Simulation summary

MACE-MPA-0 (machine-learned potential) predicts that SrHfO2 [R3m] has a lowest ω_opt(Γ) (< 0 if imaginary) of 76.51 cm^-1.
PET-OMat-S (machine-learned potential) gives TaWRu2Co2 [Imm2, No. 44] a lowest ω_opt(Γ) (< 0 if imaginary) of -99.45 cm^-1.